Q: What does r²SCAN+rVV10, at 0 K, by one route give for triclinic lanthanum diarsenide (P1, no. 1)?
A: The spontaneous polarisation is 34.6 μC/cm².

Q: What does Boltzmann equation in PET-MAD, on a structure that the potential relaxed and DFT didn't give for orthorhombic niobium oxide diiodide (Pmn21, no. 31) (temperature: 300)?
A: The mean lattice thermal conductivity at 300 K by the Boltzmann equation in a learned potential is 9.48 W/(m K), the lattice thermal conductivity in its best direction at 300 K by the Boltzmann equation in a learned potential is 16.35 W/(m K), the lattice thermal conductivity in its worst direction at 300 K by the Boltzmann equation in a learned potential is 0.63 W/(m K), the ratio of the best direction's lattice thermal conductivity to the worst's at 300 K by the Boltzmann equation in a learned potential is 25.99, the mean lattice thermal conductivity with one isotope of each element at 300 K by the Boltzmann equation in a learned potential is 9.49 W/(m K) and the mean width of the phonons, as a share of their frequency, at 300 K by the Boltzmann equation in a learned potential is 1.4 %.

Task: estimate the r²SCAN+rVV10 result for orthorhombic MoO3·H2O (Cmc21, no. 36).
Answer: volume 10.7 Å³ per atom

Task: estimate the r2SCAN result for tetragonal SrMgSn3 (I4mm, no. 107).
Answer: volume 30.2 Å³ per atom